Task: estimate the r²SCAN result for rhombohedral Ti₂CSb (R3̄m).
Answer: E_form -0.8 eV/atom

Task: estimate the PET-MAD-S 1.6 (machine-learned potential) result for rhombohedral BeZn₃SeS₃ (R3m).
Answer: E_form -1.0 eV/atom

Task: estimate the HSE result for Au5Ag6Sn (Immm) (remark: doubtful: it includes the strain energy of another functional's geometry).
Answer: E_form -0.1 eV/atom

Task: estimate the r²SCAN result for ScHf2Rh4Zn (R-3m).
Answer: E_form -0.9 eV/atom

Q: What does r²SCAN give for orthorhombic La₂Rh₂Au (Cmmm)?
A: The E_form is -0.8 eV/atom.

Q: What does r²SCAN+SOC give for trigonal Y₂Pt₄InGa (P3̄m1)?
A: The E_form is -1.1 eV/atom.

Q: What does optB88-vdW give for Ba5Nb4O15 (P-3m1) (remark: doubtful: it includes the strain energy of another functional's geometry)?
A: The E_form is -3.3 eV/atom.

Task: estimate the GGA-PBEsol result for trigonal Sr₃RuSb₂O₆ (P3̄m1).
Answer: E_form -1.8 eV/atom

Q: What does HSE give for trigonal TiTa₅Al₂C₄ (P3̄m1)?
A: The E_form is -0.8 eV/atom.

Task: estimate the GGA-PBEsol result for monoclinic Ag₂GaAl₆ (C2/m).
Answer: E_form 0.0 eV/atom

Q: What does GGA-PBEsol give for orthorhombic Mn₃ReAu₄Ga₈ (Fmm2)?
A: The E_form is -0.1 eV/atom.

Q: What does GGA-PBEsol give for Ta2SnO6 (C2/c)?
A: The E_form is -2.6 eV/atom.